Calculated properties

Q: What does PBE0-D3(BJ) give for the gas-phase reaction Sn(nPr)4 → Sn(nPr)3 + nPr?
A: The d(Sn-C) to the leaving ligand in the reactant is 2.169 Å, the summed Wiberg-Mayer bond order to the departing ligand is 0.86, the relaxed force constant of the bond that breaks is 196 N/m, the q_Bader(leaving ligand) in the reactant is -0.38 e and the non-ZPE-corrected dissociation energy to fragments in their unrelaxed geometries is 316 kJ mol⁻¹.

Task: estimate the PBE0-D3(BJ) result for the gas-phase reaction SnMe3(OSiH3) → SnMe2(OSiH3) + Me.
Answer: d(Sn-C) to the leaving ligand in the reactant 2.138 Å, summed Wiberg-Mayer bond order to the departing ligand 0.86, relaxed force constant of the bond that breaks 217 N/m, q_Bader(leaving ligand) in the reactant -0.37 e and non-ZPE-corrected dissociation energy to fragments in their unrelaxed geometries 330 kJ mol⁻¹

Q: What does PBE0-D3(BJ) give for the gas-phase reaction Sn(dmp)2 → Sn(dmp) + dmp (dmp: 3-dimethylaminopropyl)?
A: The d(Sn-C) to the leaving ligand in the reactant is 2.241 Å, the d(Sn-N) to the leaving ligand in the reactant is 2.637 Å, the summed Wiberg-Mayer bond order to the departing ligand is 1.09, the q_Bader(leaving ligand) in the reactant is -0.43 e and the non-ZPE-corrected dissociation energy to fragments in their unrelaxed geometries is 314 kJ mol⁻¹.